Calculated properties

LDA on r2SCAN+rVV10 geometries predicts that a wurtzite-phase Ga₀.₆₇Sc₀.₃₃N (0001) layer between two grounded Ti (0001) contacts (single-domain film of 8 cation layers, zigzag-chain ordering of the minority cation, hcp Ti coherently strained to the film) (remark: not checked against measurements; an electrode reconstructed; an interface reacted) has a through-thickness electric field in the film (positive along P, negative against it) of 2.9 MV/cm.